DFT results

ZnO(0001) (wurtzite, hydroxylated, 5.6 bridging OH/nm²), surface Zn atom (bonded to 4 O; 1.2 Å below the adsorbate-free surface's top heavy atom; one of 3 alike) beside the adsorbed product of the step O-H* + WF6 → O-WF5* + HF, adsorbed at an areal density of 0.92/nm² by r2SCAN ΔSCF on r2SCAN+rVV10 geometries (remark: its lab check passed, but had no case like this; the slab has an unscreened polarization field; the product may have lower forms) → screening component of the substrate-referenced zinc 2p3/2 binding-energy shift 0.28 eV